* HfSTe (P-6m2): DFT-LDA average DOS within approximately ±0.2 eV of the Fermi level 0.521 states/eV per atom